Computed values

DD-PBE0 on HSE06 geometries predicts that a Mo_Zn center in B4 zinc oxide (charge +3, spin 1/2, about Cs symmetry, nucleus: Mo with 5 O at 1.79 to 2.16 Å, part of the defect and with the most spin) (remark: transition-metal guests' couplings missed their lab check; the orbital term is left out, and may be large) has an a_iso for molybdenum-95 of 92.9 MHz and an anisotropic ⁹⁵Mo hyperfine constant b (A∥ = a + 2b) of 34.6 MHz.
PBEsol on HSE06 geometries predicts that a Mo_Si center in 4H-silicon carbide (P6_3mc, #186) (4H polytype, charge +1, spin 1/2, on the quasi-cubic site of Si, about Cs symmetry, nucleus: Mo with 4 C at 1.97 to 2.01 Å, part of the defect and with the most spin) (remark: transition-metal guests' couplings missed their lab check; a mean over unlike nuclei or directions; the orbital term is left out, and may be large) has an a_iso for molybdenum-95 of 37.7 MHz and an anisotropic ⁹⁵Mo hyperfine constant b (A∥ = a + 2b) of 23.7 MHz.
HSE06 gives a Mo_C center in cubic diamond (carbon) (charge -1, spin 1/2, about D2d symmetry, nucleus: Mo with 12 C at 1.86 to 2.59 Å, part of the defect and with the most spin) (remark: transition-metal guests' couplings missed their lab check; the orbital term is left out, and may be large) an a_iso for molybdenum-95 of 47.0 MHz and an anisotropic ⁹⁵Mo hyperfine constant b (A∥ = a + 2b) of -23.4 MHz.